2H-tungsten(IV) sulfide in P63/mmc, #194; r²SCAN with spin–orbit coupling (remark: The undoped crystal's own electrons and holes change the coefficient by 10 μV/K or more up to 10¹⁸ per cm³ at 900 K, and the second set's often at heavier doping and lower temperature too. Those values hang on the gap, and on giving electrons and holes the same relaxation time. r2SCAN usually makes a gap too narrow. HSE06 gives these bands a gap of 1.60 eV); undoped Seebeck coefficient (a, 600 K) -168 μV/K
Ti2Pd3Au2 in C2/m, #12, 197Au Mössbauer spectrum; r2SCAN meta-GGA; quadrupole splitting (Au) -0.75 mm/s; field gradient Vzz (Au) -6.45 ×10²¹ V/m²; field gradient's asymmetry (Au) 0.78
Mo3OsBe8 in P3m1; r2SCAN meta-GGA; field gradient Vzz (Os) -3.68 ×10²¹ V/m²; field gradient's asymmetry (Os) 0.00; quadrupole coupling size (Os) 76.6 MHz; highest NQR line (Os) 38.3 MHz
VMn3Ru4 in Pmmm, #47; r²SCAN with spin–orbit coupling; magnetic anisotropy constant 0.16 MJ/m³; magnetic anisotropy energy 0.036 meV per magnetic atom; magnetic anisotropy field 0.36 T; magnetic hardness parameter 0.40; bound on the energy product 216 kJ/m³
Y2IrZn in P21/m, #11, 193Ir Mössbauer spectrum; r2SCAN meta-GGA; quadrupole splitting (Ir) 2.66 mm/s; field gradient Vzz (Ir) 16.2 ×10²¹ V/m²; field gradient's asymmetry (Ir) 0.63
HfTaCo2Ir2Zn2 in P-4m2, 193Ir Mössbauer spectrum; r2SCAN meta-GGA; quadrupole splitting (Ir) -0.24 mm/s; field gradient Vzz (Ir) -1.49 ×10²¹ V/m²; field gradient's asymmetry (Ir) 0.47
Cs2CuBr7 in I4/mmm; r²SCAN+rVV10 shifted to the HSE06 gap; refractive index at 589 nm 1.63
Ba4Pd2In3 in C2/m, #12; r2SCAN meta-GGA; magnetic moment 0.00 μB per atom
WCrP2 in Pmc21, #26; r²SCAN with spin–orbit coupling; magnetic anisotropy constant 1.62 MJ/m³; magnetic anisotropy energy 0.55 meV per magnetic atom
Ba2Pt2Ge in C2/c, #15; r2SCAN meta-GGA; field gradient's asymmetry (Ge) 0.01
Tl2PbS2 in P-3m1, #164; r²SCAN+rVV10; field gradient Vzz (Pb) -0.07 ×10²¹ V/m²; field gradient's asymmetry (Pb) 0.00
ScCo4Ge2 in P42/mnm, #136; r2SCAN meta-GGA; spin wave stiffness 617 meV Å²; exchange stiffness 17 pJ/m
chromic sulfide in P-1, #2; r2SCAN meta-GGA; Neel temperature 126 K; mean field temperature 231 K; magnon bandwidth 63 meV; fastest magnon speed 9.1 km/s; slowest magnon speed 5.6 km/s; vs lab value: Cr2S3 (hexagonal): Néel temperature 125 K
delafossite AgScO2, manganese incorporated on the scandium sublattice, in equilibrium with the host's decomposition products; r²SCAN with HSE06 band edges; formation energy with Fermi level in mid gap 0.86 eV
Y2Pd2In in P4/mbm, #127, neutral indium vacancy, In-rich growth conditions; r2SCAN meta-GGA (remark: ends as Pd on In's site beside a vacancy of Pd); change of net moment 0.0 μB
Bi2GeSe4 in R-3m, electrons; r²SCAN with spin–orbit coupling (remark: The undoped crystal's own electrons and holes change the coefficient by 10 μV/K or more up to 10¹⁹ per cm³ at 600 K and up to 10¹⁹ at 900 K, and the second set's often at heavier doping and lower temperature too. Those values, of which some even have their sign reversed, hang on the gap, and on giving electrons and holes the same relaxation time. r2SCAN usually makes a gap too narrow. HSE06 gives these bands a gap of 0.33 eV); highest power factor over relaxation time (with a coefficient of at least 100 microvolt per K, 300 K) 1.9 ×10¹⁰ W/(m K² s)
NiPt3Zn2 in P4/mmm, #123; r²SCAN with spin–orbit coupling; orbital moments (spins along c, Ni) -0.001 μB; orbital moments (spins along a, Ni) 0.045 μB
MnCr3P6Te2O24 in P1, #1; r²SCAN+U; electron effective mass 17.00 electron masses
Ti6IrC4 in Cmcm, 193Ir Mössbauer spectrum; r2SCAN meta-GGA; quadrupole splitting (Ir) -3.79 mm/s; field gradient Vzz (Ir) -24.6 ×10²¹ V/m²; field gradient's asymmetry (Ir) 0.01
Sc2TiZn3 in P4/mmm; r2SCAN meta-GGA; Curie Weiss temperature -64 K
SrIrZn2 in Cmcm; r2SCAN meta-GGA; field gradient Vzz (Ir) 9.42 ×10²¹ V/m²; field gradient's asymmetry (Ir) 0.20
Li2PaIrO6 in R-3, #148; r2SCAN meta-GGA; field gradient Vzz (Ir) 20.3 ×10²¹ V/m²; field gradient's asymmetry (Ir) 0.13
MnFeAl4 in P4/mmm, #123; r²SCAN with spin–orbit coupling; orbital moments (spins along c, Mn) 0.022 μB; orbital moments (spins along c, Fe) 0.026 μB; orbital moments (spins along a, Mn) 0.027 μB; orbital moments (spins along a, Fe) 0.025 μB
Cs2AgVS4 in Fddd, #70; r²SCAN+rVV10 and r²SCAN; hole polaron mass 4.5 m_e
Sc2Ir3Si in R-3m; r2SCAN meta-GGA; quadrupole coupling size (Ir) 510 MHz; highest NQR line (Ir) 294 MHz
Co7Ni9 in Pm-3m, #221; r2SCAN meta-GGA; mean Bader basin volume (Co) 10.7 Å³; mean Bader basin volume (Ni) 11.1 Å³
Te substituting for Ge at the interface between GeO2 and the Ge(001) substrate, 0.78 x 10^14 cm^-2; r2SCAN meta-GGA (remark: an idealized interface; this method failed its lab check); segregation energy (from the interior of Ge) -1.24 eV; potential step from the dopant (rise of GeO2's bands against Ge's) 0.01 eV
m-zirconium(IV) oxide, calcium incorporated on the zirconium sublattice neighboring nitrogen incorporated on the oxygen sublattice; r2SCAN meta-GGA (remark: the host may rearrange around Ca_Zr–N_O(0)); transition level above valence band (+1/0) 1.41 eV
Ag2Mn3S6 in C2/m, #12; r²SCAN with spin–orbit coupling; orbital moments (spins along [1 0 −0.60], Ag) 0.007 μB
CdxZn1−xSnAs2 (x = 0.5) in I-42d, #122, disordered solid solution; HSE06 hybrid DFT; calculated band gap with spin-orbit coupling 0.41 eV; calculated gap bowing 0.10 eV
AgMnInTe3 in Cm, #8; r²SCAN+rVV10; rms displacement at 298 K (In, a) 0.139 Å; rms displacement at 298 K (In, b) 0.138 Å; rms displacement at 298 K (In, c) 0.143 Å; rms displacement at 298 K (Te, a) 0.137 Å; rms displacement at 298 K (Te, b) 0.143 Å; rms displacement at 298 K (Te, c) 0.137 Å
Ca2FeGaO5 in Pnma, #62; r²SCAN with spin–orbit coupling; magnetic anisotropy constant 0.090 MJ/m³; magnetic anisotropy energy 0.063 meV per magnetic atom